Calculated properties

Cu3Au-type Ni$_3$In | MVS | density of states within about 0.4 eV of the Fermi energy: 0.910 states/eV per atom | degree of spin polarisation around E$_F$: -65.09 % | maximum local spin moment: 0.330 μB
rock-salt MgTe | HSE06 (remark: doubtful) | m$_e$*: 0.22 m₀
W$_3$Si$_5$C$_8$ in Cm, No. 8, neutral point defect $\mathrm{V_{W}}$ (site 3 of 3), vs. pure elements, 32 atoms/cell | PET-OMAD-S (machine-learned potential) | defect formation energy: 1.85 eV
CaIrFeGe$_2$ in I$\bar{4}$m2, No. 119, point defect $\mathrm{Sc_{Ca}}$, 1/5 substitution | PBEsol (remark: doubtful) | substitutional energy: 0.02 eV
Pd$_2$Sn$_3$(0001) slab in P6$_3$/mmc, No. 194, 19.5 Å thick film | PBEsol | vacuum work function: 4.01 eV
Ti$_2$Mo$_5$(0001) slab in R$\bar{3}$m, No. 166, 12.7 Å thick film | PET-MAD-S 1.6 (machine-learned potential) | E$_{surf}$: 3.50 J m⁻²
CdSnZn$_2$Te$_4$(1 0 0) slab in I$\bar{4}$, No. 82, 9.8 Å thick film | HISS+SOC | IP: 5.74 eV
PbBrI in P$\bar{6}$2m, No. 189 | r2SCAN | hole effective mass (harmonic mean over directions): 0.755 m₀
In6Ga2Bi in C2/m, (110) surface, 8.5 Å film | PBEsol | vacuum work function: 3.80 eV
ordered Rb$_{0.5}$K$_{1.5}$CuAs in Pm, No. 6, neutral point defect $\mathrm{V_{As}}$ (8-fold site), 32 atoms/cell | r2SCAN+D4 | total spin moment m$_s$ of the cell: 1 μB | maximum local spin moment: 0.051 μB
PtNi$_2$Sn$_4$ in R$\bar{3}$m, No. 166 | PET-OMat-S (machine-learned potential) | cell volume per atom: 19.6 Å³/atom
ordered ZrBr$_{1.5}$Cl$_{1.5}$ in P$\bar{6}$2m, No. 189, point defect $\mathrm{S_{Br}}$, 1/9 substitution | r2SCAN+D3(BJ) | unit-cell edge length a: 6.588 Å | length of lattice vector c: 6.137 Å | avg. dopant–NN distance (2 neighbors): 2.433 Å | change in average atomic volume: -1.057 %
Ti$_5$Mn$_4$Co in P4/mmm, No. 123 | r2SCAN (remark: doubtful) | unit-cell edge length a: 2.994 Å | length of lattice vector c: 14.96 Å
orthorhombic AgGaS$_2$ | HSE06 | m$_e$*: 0.19 m₀
Rb$_2$OsF$_6$ in Fm$\bar{3}$m, No. 225, neutral point defect $\mathrm{V_{Os}}$, vs. pure elements, 36 atoms/cell | PBEsol | defect formation energy: 4.27 eV
hcp Sn(10$\bar{1}$0) slab, 11.7 Å thick film | HSE06 (remark: doubtful) | density of states within about 0.2 eV of the Fermi energy: 0.532 states/eV per atom
NbW$_2$MoS$_8$ in P1, No. 1, point defect $\mathrm{Cr_{W}}$ (site 1 of 2), 1/6 substitution | HSE06+D3(BJ) | density of states within about 0.4 eV of the Fermi energy: 0.212 states/eV per atom
Cs$_4$Co$_2$SeS$_3$F$_2$ in Cm, No. 8 | DD-r2SCANH+SOC | theoretical bandgap energy: 2.19 eV
OII-HfO$_2$, point defect $\mathrm{Gd_{Hf}}$, 25% Gd substitution | WC | total spin moment m$_s$ of the cell: 6 μB | maximum local spin moment: 6.836 μB
MgAgCl$_3$ in P$\bar{3}$1m, No. 162 | PET-OMat-S (machine-learned potential) | elastic constant C$_{44}$: 2.65 GPa | polycrystalline Poisson's ratio ν (Hill average): 0.292
ScNi$_2$ in Fd$\bar{3}$m, No. 227 | r2SCAN | unit-cell edge length a: 6.854 Å [measured: a = 6.926 Å (C15 Cu2Mg type)]
GaAl2BN4 in I-4, (100) surface, 8.5 Å film | r2SCAN+D3(BJ)-ATM (remark: doubtful: a missing or small moment may come from starting with too little spin, or none) | E$_{surf}$: 5.21 J m⁻²
TeAsCl in P3m1, No. 156, 2D slab, layer number N = 1 | HISS (remark: doubtful) | IP: 5.96 eV
Ta$_3$MoRh$_2$Co$_2$ in Fmm2, No. 42 | GAM | density of states within about 0.4 eV of the Fermi energy: 0.939 states/eV per atom | mixing enthalpy with respect to Pmmm Mo$_2$RhCo and Pmmm Ta$_2$RhCo: -6.915 meV/atom